Calculated properties

Compound; Symmetry; System; Functional; Remark; Result
otherwise hydrogen-terminated Si(110) surface; -; "band of the rock of AsH2 bonded to Ge (mixed with the wag of AsH2 bonded to Ge; one mode per cell) at the reacting site after the step AsH3(g) → AsH2* + H* (at two bonded surface atoms (bare Ge and bare Ge)), 1.3 nm² supercell"; PBEsol; the product may have lower forms; harmonic wavenumber 588 cm⁻¹
mono-Cl-terminated Ge(100)-(2×1) (one Cl bonded to each dimer atom); -; etch step Br(g) → Br (on the site's own Ge), with none of the surface's bonds parted (the first reaction of Br• near the Ge-Ge dimer bond of (*Ge)2(*GeCl)GeCl), surface unit cell of 1.28 nm²; r2SCAN+rVV10; "its electronic state is in doubt; the etchant has already bound at the start; the saddle may be that of another motion"; ZPE correction to Ea, referenced to the start of the path -0.01 eV
clean (0001) surface of cobalt; -; "Cl atom (bonded to 3 Co of the surface; one of 2 alike) of the adsorbed product of the step TiCl3* → TiCl2* + Cl* (earlier: TiCl4 dissociates at its bond to Cl), at a coverage of 1.19/nm²"; r2SCAN+rVV10; the product may have lower forms; "shortest adsorbate–surface Cl–Co distance 2.30 Å; max. Cl-Co bond length (adsorbate-substrate) 2.36 Å; height h above the top non-H atom of the adsorbate-free slab 1.9 Å"
regular Si–O bond near the SiO2/Si0.5Ge0.5(001) interface, with the Si0.5Ge0.5 strained to Si; -; 0.8 Å into the amorphous SiO2 from interface 1, total charge 0, reaction: among the atoms of Si-O + H2O, a step that breaks O-H and forms Si-O, Si-O and O-H; RPBE; "one path at one site in one model; not checked against measurements"; reaction energy ΔEr (EFS − EIS) 1.35 eV
Sn–O bond cleavage in Sn(OH)3-OSn(OH)3 (a cluster model of SnO2) by H3PO4 in aqueous solution; -; 3 additional explicit H₂O, etchant at 1 mol L⁻¹, path starting with binding of the new group at the metal center; ωB97M-V/C-PCM//B3LYP-D4; "this method missed its lab check; the metal has fewer neighbors than in many solids, so may react far more easily than its film; the metal may hold too few waters; ωB97M-V's barriers on metals are below measured ones; forms with a further bridge, which can be much lower, were left out"; log10 of the pseudo-first-order Eyring rate constant per bond in s⁻¹ at 25 °C and 1 mol/L etchant 2.1
reaction of Ga(CH3)(OH)2 with H2O to form Ga(OH)3 and CH4 in the gas phase; -; -; ωB97X-D3(BJ); -; "Ga–C interatomic distance for the bond that reacts in the first reactant 1.94 Å; Ga–C Mayer bond order in the first reactant (reacting bond) 1.09; net charge on the Ga atom in reactant 1 by Hirshfeld partitioning 0.61 e; r(H-O) for the reacting bond of reactant 2 0.96 Å; Mayer bond index for the H-O bond that reacts in the second reactant 1.00"
gaseous CoO; -; name: cobalt monoxide; G0W0@ωB97X-D3(BJ)//ωB97X-D3(BJ); not checked against measurements; "binding energy of occupied level 7 counted down from the HOMO, degenerate levels counted once 12.4 eV; binding energy of occupied level 8 counted down from the HOMO, degenerate levels counted once 13.3 eV; binding energy of occupied level 9 counted down from the HOMO, degenerate levels counted once 13.6 eV; binding energy of occupied level 10 counted down from the HOMO, degenerate levels counted once 13.7 eV; binding energy of occupied level 11 counted down from the HOMO, degenerate levels counted once 26.0 eV; binding energy of occupied level 12 counted down from the HOMO, degenerate levels counted once 27.7 eV"
amorphous In2O3 (a-In2O3); -; O atom (neighbours In at 2.12 Å (which has 6 O), In at 2.15 Å (6 O), In at 2.21 Å (6 O)), pristine, quenched model 5; r2SCAN ΔSCF; "not checked against measurements; a learned potential made the glass"; O 1s binding energy relative to the average for oxygen in the defect-free film -0.06 eV
SiH3N(CH3)2 on Co/Si-terminated CoSi(100) + 0.6 iPr-dad/nm² precoverage; -; 1.56 nm² cell, iPr-dad: 1,4-diisopropyl-1,4-diazabutadiene; optB88-vdW//rev-vdW-DF2; "the same calculation in rev-vdW-DF2 missed its lab check on clean surfaces; it may split as it lands; an adsorbed state may be short-lived; the clean surface's cell may differ in width"; change in adsorption energy relative to the clean surface (positive = weaker binding) 0.02 eV
heavily doped AlAs (F-43m) with 1.56% substitution of Al by Mg ([Mg] = 3.4×10²⁰ cm⁻³); -; periodic dopants in charge state q = 0, undoped lattice parameters from r2SCAN, w/o SOC; LAK on r2SCAN geometries; not checked against measurements; "change in VBM energy due to doping, with the host atom cores as reference 0.060 eV; unfolded spectral weight of the valence band maximum 89 %; Mg character of the VBM 0.8 %; ΔE_CBM (doped minus undoped, host cores aligned) 0.025 eV; fraction of spectral weight preserved at the conduction band edge 99 %; Mg contribution to the conduction band minimum 0.2 %"
Cr at the Σ3 (112)[1-10] symmetric tilt grain boundary in fcc Cu; -; substituting for Cu on the boundary plane, one solute atom per 0.63 nm²; r2SCAN; this method missed its lab check; dopant or impurity segregation energy, bulk Cu substitutional site as zero (negative if trapped) 0.02 eV
heavily doped BAs (F-43m) with 1.56% substitution of As by Ge ([Ge] = 5.7×10²⁰ cm⁻³); -; periodic dopants in charge state q = 0, undoped lattice parameters from r2SCAN, w/o SOC; r2SCAN; not checked against measurements; "energy difference between the valence band edge and the Fermi level (Ev − EF) 0.245 eV; EC − EF 1.561 eV"
bare SnO2(110) in the rutile structure; -; ordered monolayer of the amine C12H27N (R-NH2 → RNH2*, R = dodecyl); BEEF-vdW on rev-vdW-DF2 geometries; "this kind of calculation missed its lab check; sensitive to the slab's thickness; at one density or more, not every molecule is bonded to the surface"; packing density with the lowest energy per molecule among 2.33, 3.11 and 4.66 2.33 molecules/nm²
Pd segregated at the Σ7 (21-30)[0001] symmetric tilt grain boundary in hcp Ru; -; one solute per 0.61 nm² of boundary area; RPBE; the same calculation in r2SCAN missed its lab check; segregation energy at the most stable site, relative to a substitutional site in bulk Ru (negative = favorable segregation) -0.79 eV
HfO2; No. 29; substitutional scandium on the hafnium site next to substitutional scandium on the hafnium site (Sc_Hf–Sc_Hf), lowest formation energy configuration for each q; HSE06; "the pair may not be bound; not checked against measurements"; "change in charged-state formation energy at EF = VBM, q = -2, hydrostatic ΔV/V = -1.5% 47 meV; change in charged-state formation energy at EF = VBM, q = -2, hydrostatic ΔV/V = +1.5% -44 meV; strain-induced shift in formation energy under -2% in-plane biaxial strain on (001), q = -2, EF = E_VBM -30 meV; strain-induced shift in formation energy under +2% in-plane biaxial strain on (001), q = -2, EF = E_VBM -48 meV; strain-induced shift in formation energy for charge state q = -2 with EF at the valence band maximum, uniaxial stress along [100], ε = -1% -41 meV; strain-induced shift in formation energy for charge state q = -2 with EF at the valence band maximum, uniaxial stress along [100], ε = +1% 36 meV"
hydroxylated α-Al2O3(0001) (15.3 bridging OH/nm²); -; those unreacted O-H bonds that were held in place (16 per cell) around the step Ru(chd)(CO)3 → Ru(chd)(CO)2* + CO (chd = 1,3-cyclohexadiene), 1.4 nm² supercell; finite-field PBEsol; "not checked against measurements; the product may have lower forms; each bond is taken as a local mode"; total IR absorption intensity of these bonds' stretches in the step's product state (E-field along the surface normal) 75 km/mol
free pair of neutral ruthenium and lead atoms; -; collision: head-on, energy: CM frame, electronic state: lowest found; scalar-relativistic CCSD(T); "not checked against measurements; lacks spin-orbit coupling, which matters here; a point of its curve is missing; less sure, as one determinant describes the pair poorly"; minimum internuclear distance at a collision energy of 30 eV 1.534 Å
reaction Ti(N(CH3)2)2Cl2* + Si* → Ti(N(CH3)2)2Cl* + SiCl* on Si/Ti-terminated Ti5Si3(0001); -; -; RPBE//rev-vdW-DF2; "the program warned about an electronic state; the barrier may be far too high, as the path may not begin at the reactant's lowest pose; only an estimate, as no saddle converged"; E_act vs. separately adsorbed reactants 0.98 eV
monoclinic ZrO2; No. 14; substitutional yttrium on the zirconium site next to substitutional yttrium on the zirconium site (Y_Zr–Y_Zr), charge -1, spin 1/2, about C1 symmetry, nucleus: O with 1 Zr at 2.12 Å and 2 Y at 2.27 to 2.34 Å, with the most spin; HSE06; this charge is never the stable one; Np↑ − Np↓ in the atom's PAW sphere 0.667 electrons
Pd2Al3; P-3m1; free-standing 0.8 nm thick (10-10) film, 7 atomic layers, both faces Al-terminated; r2SCAN; -; Fermi-level DOS per atom 0.233 states/(eV atom)
HfZrO4; No. 7; substitutional carbon on the oxygen site next to substitutional tantalum on the hafnium site (C_O–Ta_Hf), polar orthorhombic phase, Hf and Zr in alternate (001) planes, charge +3, on the O site with 2 Hf at 2.04 to 2.13 Å and 1 Zr at 2.17 Å, atom: C with 2 O at 1.49 to 1.51 Å, 1 Ta at 2.04 Å and 1 Hf at 2.29 Å, part of the defect; HSE06 ΔSCF on r2SCAN geometries; such values missed their lab check; C 1s XPS chemical shift vs. C on the O site (q = -2) 6.12 eV
RhSi; No. 62; vacancy-mediated copper diffusion, Rh sublattice, paired with V_Rh, lattice parameters b < a < c; PBEsol on r2SCAN geometries; not checked against measurements; vacancy–solute binding energy, positive for attraction 0.48 eV
hydroxylated α-cristobalite SiO2(101) (single silanols, 4.9 OH/nm²); -; "band of the O-H stretch of weakly hydrogen-bonded OH bonded to Si (the lower in wavenumber of 2 such; 4 modes per cell) at the reacting site after the step O-SiMe3* + BCl3 → O-BCl2* + SiMe3Cl (earlier: SiMe3(NMe2) binds at O-H and loses NMe2 as HNMe2), 1.6 nm² supercell"; r2SCAN+rVV10; "such values missed their lab check in r2SCAN+rVV10; the product may have lower forms"; "minimum harmonic wavenumber among the band's modes 3733 cm⁻¹; highest harmonic normal-mode frequency within the band 3767 cm⁻¹"
amorphous InGaZnO_x (In/Ga/Zn molar ratio 3/2/1); -; In atom (bonded to 6 O at 2.06 to 2.41 Å), pristine, quenched model 8; r2SCAN with semicore states; "such values missed their lab check, which had only other elements; a learned potential made the glass"; ¹¹⁵In NMR quadrupolar coupling parameter C_Q -279 MHz